DFT results

We ran scalar-relativistic CCSD(T) on a free pair of neutral beryllium and lutetium atoms (pair energy minus the sum of the isolated-atom energies, lowest state found) (remark: not checked against measurements; less sure, as one determinant describes the pair poorly) and found that its interaction energy (1.3 Å apart) is 12.23 eV, its interaction energy (1.4 Å apart) is 8.899 eV, its interaction energy (1.5 Å apart) is 6.685 eV and its interaction energy (1.6 Å apart) is 5.136 eV.
We ran r²SCAN on r²SCAN+rVV10 geometries on a Cl atom (in Cl2OW; bonded to W; one of 2 alike) of reacted WOCl4 (split into Cl2OW (on Si) and 2 × Cl (on Si)) on bare Si(100) in the p(2×2) buckled-dimer reconstruction (areal coverage of 0.85 per square nanometer) (remark: other products may be lower; less sure, as electrons probably drifted into a level that the hole pulls down) and found that its Bader charge of Cl (with the core hole, counting its charge) is 0.10 e and its adsorbate's gain of Bader electrons with the core hole (which overstates the charge transfer) is 0.54.
We ran ωB97M-V/SMD//B3LYP-D4 with no outer waters on [In(NO₃)₃(H₂O)₃](aq) (octahedral, singlet, ligand bound by 3 O; ligand, in any protonation state: nitrate) and found that its intrinsic atomic orbital charge on In is 1.62 e, its mean intrinsic atomic orbital charge per NO3 ligand is -0.71 e, its mean intrinsic atomic orbital charge per water ligand is 0.16 e and its intrinsic atomic orbital charge on the most positive H is 0.448 e.
We ran PBEsol ΔSCF on r²SCAN+rVV10 geometries on a surface Zr atom (bonded to 7 O, and to Cl of the adsorbate; 1.4 Å below the adsorbate-free surface's top heavy atom) beside the adsorbed product of the step HfCl3* → HfCl2* + Cl* (earlier: HfCl4 dissociates at its bond to Cl) on pristine monoclinic ZrO₂(1̄11) (areal coverage of 0.75 per square nanometer) (remark: its lab check passed, but had no case like this; its calibration, in a metal, may not carry over; the product may have lower forms; less sure for a transition metal in a compound) and found that its core-level Zr 3d5/2 binding energy (from the vacuum level of the adsorbate-free surface, calibrated to one measured line) is 186.41 eV.
When GaAs (F-43m) with Sn replacing 1.56% of the Ga atoms (3.4×10²⁰ cm⁻³) (regularly spaced neutral dopants, constrained to the pristine r2SCAN cell, no SO coupling) is calculated with TASK on r²SCAN geometries (remark: not checked against measurements), the Fermi level above the conduction band edge (undoped host with as many electrons in rigid bands) is 0.539 eV and the density of states at the Fermi level (undoped host with as many electrons in rigid bands) is 2.5e+21 per eV per cm³.
We ran PBEsol ΔSCF on r²SCAN geometries on a Ti atom (bonded to 5 N at 2.05 to 2.16 Å and 1 Cl at 2.43 Å; bonded to the added Cl; in the electrode's outer plane) at interstitial Cl (2.3 Å into the amorphous HfO2 from the electrode's outer plane) in a stack of sandwich of non-crystalline HfO₂ between TiN(001) slabs (oxygen content raised by 5.2 atoms per nm²) (remark: atoms' shifts narrowly missed their lab check; one small model of the interface; the stack has a lower, rebuilt form; includes a wider rearrangement of the stack) and found that its core-level Ti 2p binding-energy shift (relative to the same atom without the defect) is -0.20 eV, its initial-state part of the Ti 2p shift (relative to the same atom without the defect) is 0.17 eV and its final-state (screening) part of the Ti 2p shift (relative to the same atom without the defect) is -0.37 eV.
When the protonolysis reaction TiCl₄(g) + N₂H₄(g) → Ti(NH₂NH)Cl₃(g) + HCl(g) is calculated with r²SCAN-D4//ωB97X-D3(BJ) (remark: the same calculation in ωB97M-V missed its lab check on activation energies; the saddle lies below the separated products), the activation enthalpy at 298 K (from separated reactants, singlet path) is -3.0 kJ/mol.
When an N atom (in C2H6N; bonded to 2 C, and to 2 Al of the surface) of the adsorbed product of the step SiMe3* → SiMe2* + Me* (earlier: SiMe3(NMe2) dissociates at its bond to NMe2) on bare (111)-oriented aluminum surface (areal coverage of 0.91 per square nanometer) is calculated with r²SCAN ΔSCF on r²SCAN+rVV10 geometries (remark: not checked against measurements; the product may have lower forms), the core-level N 1s binding-energy shift (relative to N bonded to 2 C and Si in gaseous SiMe3(NMe2), after adding the adsorbate-free surface's work function) is -0.82 eV, the initial-state part of the N 1s shift (relative to N bonded to 2 C and Si in gaseous SiMe3(NMe2), after adding the adsorbate-free surface's work function) is 1.70 eV and the final-state (screening) part of the N 1s shift (relative to N bonded to 2 C and Si in gaseous SiMe3(NMe2), after adding the adsorbate-free surface's work function) is -2.52 eV.
When scission of C₂H₄* into CH₂CH* and H* on the (011) face of PtSi terminated by Si (axes b < a < c) is calculated with harmonic transition-state theory on RPBE//rev-vdW-DF2, the log10 of the forward rate constant in s⁻¹ (200 °C) is -5.0, the log10 of the forward rate constant in s⁻¹ (300 °C) is -1.8, the log10 of the forward rate constant in s⁻¹ (400 °C) is 0.4, the log10 of the backward rate constant in s⁻¹ (300 °C, per site at unit coverages) is -0.7 and the log10 of the reaction probability per collision from the gas (300 °C) is -8.0.
We ran r²SCAN+rVV10 on AlMe3 adsorbed on θ-TaN(0001), with a full layer of NH in the places of the next N (non-dissociative adsorption, θ = 1.12 nm⁻²) (remark: an idealized termination) and found that its net Bader charge on the adsorbate is 0.03 e and its work function change on adsorption is 1.57 eV.
We ran PBE0-D3(BJ)/SMD//B3LYP-D4 on the oxidation of the Ge–Ge bond in the germanium cluster model GeH(GeH₃)₂–GeH₃ by HO₂⁻ in aqueous solution (concerted oxidation with 3 additional explicit waters, etchant concentration 1 mol L⁻¹) (remark: this method missed its lab check) and found that its Gibbs energy of the reactant complex relative to the separated reactants (25 °C) is 15.7 kJ/mol, its Gibbs energy of the transition state relative to the separated reactants (2 Ge-O bonds form, Ge-Ge breaks and O-O breaks, 25 °C) is 109.8 kJ/mol and its Gibbs energy of the product complex relative to the separated reactants (25 °C) is -303.8 kJ/mol.
When the gas-phase dissociation SiH2(iBu)⁺ → SiH(iBu) + H⁺ is calculated with ωB97M-V//ωB97X-D3(BJ) (remark: not checked against measurements), the dissociation energy at 0 K is 9.56 eV.